DFT results

| crystal | system | functional | remark | result |
|---|---|---|---|---|
| 3C-SiC | Fe_i center, q = +2, defect density 1×10²⁰ cm⁻³, without phonon-carrier scattering | r²SCAN + T-matrix and Boltzmann transport | this method missed its lab check on dopants that give free carriers; the defect's scattering is probably a little low | mean defect scattering rate of 2 THz phonons 0.31 ns⁻¹; mean defect scattering rate of 3 THz phonons 1.8 ns⁻¹; mean defect scattering rate of 4 THz phonons 6.5 ns⁻¹; mean defect scattering rate of 6 THz phonons 37 ns⁻¹; mean defect scattering rate of 8 THz phonons 100 ns⁻¹; mean defect scattering rate of 12 THz phonons 130 ns⁻¹ |
| cubic diamond (C) | Sc_C center, q = +1, defect density 1×10²⁰ cm⁻³, without phonon-carrier scattering | HSE06 (partly with r²SCAN force constants) + T-matrix and Boltzmann transport | the same calculation in r2SCAN missed its lab check on dopants that give free carriers; rough, as its electronic state depends on the k-points | mean defect scattering rate of 4 THz phonons 93 ns⁻¹; mean defect scattering rate of 6 THz phonons 13 ns⁻¹; mean defect scattering rate of 8 THz phonons 180 ns⁻¹; mean defect scattering rate of 12 THz phonons 130 ns⁻¹; mean defect scattering rate of 16 THz phonons 170 ns⁻¹; mean defect scattering rate of 24 THz phonons 150 ns⁻¹ |